Computed values

Task: estimate the r2SCAN result for NaVP2S6 (space group Fdd2).
Answer: effective density of states for holes at T = 300 K 4.5e+20 cm⁻³, valence-band separation Ev1 − Ev2 within the VBM spin channel 0.00 eV and energy separation between the spin-up and spin-down valence-band maxima 0.81 eV

Q: What does r²SCAN+U give for NiPt(BO3)2 (space group R-3)?
A: The effective density of states for holes at T = 300 K is 5.2e+20 cm⁻³, the valence-band separation Ev1 − Ev2 within the VBM spin channel is 0.23 eV and the energy separation between the spin-up and spin-down valence-band maxima is 0.01 eV.

Q: What does r²SCAN+U+rVV10 give for SrAg2MnCl6 (space group R-3)?
A: The effective density of states for holes at T = 300 K is 6.4e+20 cm⁻³, the valence-band separation Ev1 − Ev2 within the VBM spin channel is 0.00 eV and the energy separation between the spin-up and spin-down valence-band maxima is 0.06 eV.

Q: What does r²SCAN+rVV10 give for C28H18Br4CuF2N2O2 (space group C2)?
A: The effective density of states for holes at T = 300 K is 8.2e+20 cm⁻³, the valence-band separation Ev1 − Ev2 within the VBM spin channel is 0.05 eV and the energy separation between the spin-up and spin-down valence-band maxima is 0.02 eV.

Task: estimate the r²SCAN+U+rVV10 result for InVCl4 (space group C2/c).
Answer: effective density of states for holes at T = 300 K 7.1e+19 cm⁻³, valence-band separation Ev1 − Ev2 within the VBM spin channel 0.27 eV and energy separation between the spin-up and spin-down valence-band maxima 0.15 eV

Q: What does r²SCAN+rVV10 give for KVPS5 (space group C2/m)?
A: The effective density of states for holes at T = 300 K is 7.9e+19 cm⁻³, the valence-band separation Ev1 − Ev2 within the VBM spin channel is 0.63 eV and the energy separation between the spin-up and spin-down valence-band maxima is 0.92 eV.

Q: What does r2SCAN give for PuCoSb (space group F-43m)?
A: The effective density of states for holes at T = 300 K is 1.5e+19 cm⁻³, the valence-band separation Ev1 − Ev2 within the VBM spin channel is 0.00 eV and the energy separation between the spin-up and spin-down valence-band maxima is 0.02 eV.

Q: What does r²SCAN+rVV10 give for C12H20N2O2 (space group C2/c)?
A: The effective density of states for holes at T = 300 K is 1.2e+21 cm⁻³, the valence-band separation Ev1 − Ev2 within the VBM spin channel is 0.00 eV and the energy separation between the spin-up and spin-down valence-band maxima is 1.24 eV.

Task: estimate the r²SCAN+U+rVV10 result for C8H16Mn3N6O16 (space group P-1).
Answer: effective density of states for holes at T = 300 K 2.1e+20 cm⁻³, valence-band separation Ev1 − Ev2 within the VBM spin channel 0.41 eV and energy separation between the spin-up and spin-down valence-band maxima 0.60 eV

Q: What does r²SCAN+U give for Ni2InSbO6 (space group R3)?
A: The effective density of states for holes at T = 300 K is 1.3e+21 cm⁻³, the valence-band separation Ev1 − Ev2 within the VBM spin channel is 0.00 eV and the energy separation between the spin-up and spin-down valence-band maxima is 0.05 eV.

Q: What does r²SCAN+U give for MnNb3(PO4)6 (space group P1)?
A: The effective density of states for holes at T = 300 K is 4.4e+20 cm⁻³, the valence-band separation Ev1 − Ev2 within the VBM spin channel is 1.00 eV and the energy separation between the spin-up and spin-down valence-band maxima is 1.05 eV.

Q: What does r²SCAN+U give for WO(PO4) (space group P2_12_12_1)?
A: The effective density of states for holes at T = 300 K is 2.4e+20 cm⁻³, the valence-band separation Ev1 − Ev2 within the VBM spin channel is 0.00 eV and the energy separation between the spin-up and spin-down valence-band maxima is 2.04 eV.

Q: What does r²SCAN+U give for NdDyCr2O8 (space group F222)?
A: The effective density of states for holes at T = 300 K is 6.5e+20 cm⁻³, the valence-band separation Ev1 − Ev2 within the VBM spin channel is 0.01 eV and the energy separation between the spin-up and spin-down valence-band maxima is 2.13 eV.

Task: estimate the r²SCAN+U result for ZnVF6 (space group P-1).
Answer: effective density of states for holes at T = 300 K 1.5e+21 cm⁻³, valence-band separation Ev1 − Ev2 within the VBM spin channel 1.87 eV and energy separation between the spin-up and spin-down valence-band maxima 1.90 eV

Task: estimate the r²SCAN+rVV10 result for K2CdUS4 (space group P2/m).
Answer: effective density of states for holes at T = 300 K 2.1e+20 cm⁻³, valence-band separation Ev1 − Ev2 within the VBM spin channel 0.41 eV and energy separation between the spin-up and spin-down valence-band maxima 1.45 eV

Task: estimate the r²SCAN+U result for ZnTiW(PO4)3 (space group R3c).
Answer: effective density of states for holes at T = 300 K 4.1e+20 cm⁻³, valence-band separation Ev1 − Ev2 within the VBM spin channel 0.00 eV and energy separation between the spin-up and spin-down valence-band maxima 2.70 eV

Q: What does r2SCAN give for Cs2ReClF6 (space group C2/m)?
A: The effective density of states for holes at T = 300 K is 1.4e+21 cm⁻³, the valence-band separation Ev1 − Ev2 within the VBM spin channel is 0.00 eV and the energy separation between the spin-up and spin-down valence-band maxima is 0.33 eV.

Q: What does r²SCAN+U give for Sr2CrAmO6 (space group P2_1/c)?
A: The effective density of states for holes at T = 300 K is 2.3e+20 cm⁻³, the valence-band separation Ev1 − Ev2 within the VBM spin channel is 0.00 eV and the energy separation between the spin-up and spin-down valence-band maxima is 1.31 eV.

Task: estimate the r2SCAN result for Na2UTiSe4 (space group P2/m).
Answer: effective density of states for holes at T = 300 K 5.3e+20 cm⁻³, valence-band separation Ev1 − Ev2 within the VBM spin channel 0.00 eV and energy separation between the spin-up and spin-down valence-band maxima 1.55 eV

Task: estimate the r2SCAN result for Li3TiF8 (space group Cmcm).
Answer: effective density of states for holes at T = 300 K 3.7e+20 cm⁻³, valence-band separation Ev1 − Ev2 within the VBM spin channel 0.06 eV and energy separation between the spin-up and spin-down valence-band maxima 0.05 eV

Task: estimate the r²SCAN+rVV10 result for CH3EuO7S (space group P4_3).
Answer: effective density of states for holes at T = 300 K 1.7e+21 cm⁻³, valence-band separation Ev1 − Ev2 within the VBM spin channel 0.00 eV and energy separation between the spin-up and spin-down valence-band maxima 0.15 eV

Task: estimate the r2SCAN result for Rb6Cu2O5 (space group Cm).
Answer: effective density of states for holes at T = 300 K 8.4e+20 cm⁻³, valence-band separation Ev1 − Ev2 within the VBM spin channel 0.00 eV and energy separation between the spin-up and spin-down valence-band maxima 0.05 eV

Q: What does r²SCAN+rVV10 give for RbPuGeS3 (space group P2_1/m)?
A: The effective density of states for holes at T = 300 K is 7e+20 cm⁻³, the valence-band separation Ev1 − Ev2 within the VBM spin channel is 0.00 eV and the energy separation between the spin-up and spin-down valence-band maxima is 0.79 eV.

Task: estimate the r²SCAN+rVV10 result for K2PuCl4F2 (space group C2/m).
Answer: effective density of states for holes at T = 300 K 4.3e+20 cm⁻³, valence-band separation Ev1 − Ev2 within the VBM spin channel 0.00 eV and energy separation between the spin-up and spin-down valence-band maxima 0.70 eV

Task: estimate the r2SCAN result for Eu6SeO12 (space group R-3).
Answer: effective density of states for holes at T = 300 K 5.8e+20 cm⁻³, valence-band separation Ev1 − Ev2 within the VBM spin channel 0.01 eV and energy separation between the spin-up and spin-down valence-band maxima 1.12 eV

Q: What does r²SCAN+rVV10 give for Li2PuBr6 (space group P-31c)?
A: The effective density of states for holes at T = 300 K is 5.4e+19 cm⁻³, the valence-band separation Ev1 − Ev2 within the VBM spin channel is 0.00 eV and the energy separation between the spin-up and spin-down valence-band maxima is 0.52 eV.

Task: estimate the r²SCAN+rVV10 result for C11H15CuN3O5 (space group P-1).
Answer: effective density of states for holes at T = 300 K 1.1e+21 cm⁻³, valence-band separation Ev1 − Ev2 within the VBM spin channel 0.00 eV and energy separation between the spin-up and spin-down valence-band maxima 0.00 eV

Task: estimate the r²SCAN+U result for MnScO3 (space group P2_1/c).
Answer: effective density of states for holes at T = 300 K 4.9e+20 cm⁻³, valence-band separation Ev1 − Ev2 within the VBM spin channel 0.00 eV and energy separation between the spin-up and spin-down valence-band maxima 1.60 eV

Task: estimate the r2SCAN result for Rb3NpO4 (space group P2/c).
Answer: effective density of states for holes at T = 300 K 7.4e+20 cm⁻³, valence-band separation Ev1 − Ev2 within the VBM spin channel 0.05 eV and energy separation between the spin-up and spin-down valence-band maxima 1.75 eV

Q: What does r2SCAN give for BaCe2AgS5 (space group I4/mcm)?
A: The effective density of states for holes at T = 300 K is 1.9e+21 cm⁻³, the valence-band separation Ev1 − Ev2 within the VBM spin channel is 0.00 eV and the energy separation between the spin-up and spin-down valence-band maxima is 0.18 eV.

Task: estimate the r²SCAN+U result for Mg6VO8 (space group Fm-3m).
Answer: effective density of states for holes at T = 300 K 1.4e+20 cm⁻³, valence-band separation Ev1 − Ev2 within the VBM spin channel 1.88 eV and energy separation between the spin-up and spin-down valence-band maxima 1.80 eV

Task: estimate the r²SCAN+rVV10 result for Cs2BaNpSe4 (space group P2/m).
Answer: effective density of states for holes at T = 300 K 2.3e+19 cm⁻³, valence-band separation Ev1 − Ev2 within the VBM spin channel 0.18 eV and energy separation between the spin-up and spin-down valence-band maxima 0.34 eV